HfO2:(Sc,Ta) in the polar Pca2₁ phase, on 12.5% and 12.5% of cation sites respectively, no applied stress, Hf24Sc4Ta4O64 quasirandom supercell (one configuration), homogeneous reversal via polar-spacer layer interchange by DFT (PBEsol) (remark: not checked against measurements) -> ΔE_sw (switching barrier) 73.4 meV per formula unit, E_reversed − E_initial (dopants fixed in place) 2.1 meV per formula unit, c-axis spontaneous polarization, half the polarization change on switching 55.0 μC/cm2
polar orthorhombic (Pca21) Hf0.5Zr0.5O2 with Mg on 3.12% of the cation sites and compensating vacancies on 1.56% of the O sites, (111) epitaxial film, biaxial strain of +2%, alloy modelled by one Zr16Hf15MgO63 SQS, spatially uniform switching by oxygen transit through the metal planes, via Pbcm by HSE06 on r2SCAN+rVV10 geometries (remark: not checked against measurements) -> ΔE_sw (switching barrier) 179.2 meV per formula unit